First-principles data

PET-MAD-S 1.6 (machine-learned potential) predicts that TiNb3C2As2 [P3m1] has an elastic constant C44 of 149.7 GPa, a Poisson's ratio (Hill average) of 0.238, a longitudinal speed of sound in a polycrystal of 6.722 km/s, a transverse speed of sound in a polycrystal of 3.942 km/s and an elastic Debye temperature of 538.7 K.
SevenNet-0+D3(BJ) (machine-learned potential) gives Y2GeCl2 [R-3m] an elastic constant C44 of 13.05 GPa and a Poisson's ratio (Hill average) of 0.375.
PET-OMat-S (machine-learned potential) predicts that Ag3Zn3Al [P63/m] has an elastic constant C44 of 29.12 GPa, a Poisson's ratio (Hill average) of 0.385, a longitudinal speed of sound in a polycrystal of 3.734 km/s, a transverse speed of sound in a polycrystal of 1.615 km/s and an elastic Debye temperature of 215.2 K.
PET-OMat-S (machine-learned potential) predicts that MgAgZn2 [I-4m2] has an elastic constant C44 of 28.05 GPa, a Poisson's ratio (Hill average) of 0.352, a longitudinal speed of sound in a polycrystal of 3.770 km/s, a transverse speed of sound in a polycrystal of 1.803 km/s and an elastic Debye temperature of 235.9 K.
SevenNet-l3i5+D3(BJ) (machine-learned potential) gives Zr4S3OH4Br4 [R3m] an elastic constant C44 of 5.48 GPa, a highest zone-centre vibration of the computed cell of 1920 cm⁻¹, an energy of mixing from ZrSHBr and ZrOHBr in the R3m structure of 1.105 meV/atom and a Poisson's ratio (Hill average) of 0.332.
SevenNet-0 (machine-learned potential) predicts that LiBaBi [P63/mmc] has an elastic constant C44 of 13.42 GPa, a Poisson's ratio (Hill average) of 0.296, a longitudinal speed of sound in a polycrystal of 2.990 km/s, a transverse speed of sound in a polycrystal of 1.608 km/s and an elastic Debye temperature of 165.4 K.
EAM (force field) gives Ta8Pd [I4/mmm] an elastic constant C44 of 82.12 GPa, a Poisson's ratio (Hill average) of 0.345, a longitudinal speed of sound in a polycrystal of 4.091 km/s, a transverse speed of sound in a polycrystal of 1.989 km/s and an elastic Debye temperature of 254.1 K.
PET-OMat-S (machine-learned potential) gives Ta3NbC2N2 [P-6m2] an elastic constant C44 of 134.9 GPa, a Poisson's ratio (Hill average) of 0.265, a longitudinal speed of sound in a polycrystal of 6.420 km/s, a transverse speed of sound in a polycrystal of 3.632 km/s and an elastic Debye temperature of 536.2 K.
PET-OMat-S (machine-learned potential) gives Pd2Ga2Al [P-3m1] an elastic constant C44 of 31.27 GPa, a Poisson's ratio (Hill average) of 0.343, a longitudinal speed of sound in a polycrystal of 4.582 km/s, a transverse speed of sound in a polycrystal of 2.240 km/s and an elastic Debye temperature of 293.2 K.
PET-MAD-S 1.6 (machine-learned potential) gives Fr2MgF4 [I4/mmm] an elastic constant C44 of 8.25 GPa, a Poisson's ratio (Hill average) of 0.220, a longitudinal speed of sound in a polycrystal of 2.012 km/s, a transverse speed of sound in a polycrystal of 1.206 km/s and an elastic Debye temperature of 144.8 K.
PET-MAD-S 1.6 (machine-learned potential) predicts that FrKI2 [R-3m] has an elastic constant C44 of 8.33 GPa, a Poisson's ratio (Hill average) of 0.291, a longitudinal speed of sound in a polycrystal of 1.972 km/s, a transverse speed of sound in a polycrystal of 1.071 km/s and an elastic Debye temperature of 94.40 K.
SevenNet-0 (machine-learned potential) predicts that KNaTa2O6 [P4/mmm] has an elastic constant C44 of 80.22 GPa, a highest zone-centre vibration of the computed cell of 880.1 cm⁻¹, a Poisson's ratio (Hill average) of 0.262, a longitudinal speed of sound in a polycrystal of 7.034 km/s, a transverse speed of sound in a polycrystal of 3.994 km/s and an elastic Debye temperature of 564.2 K.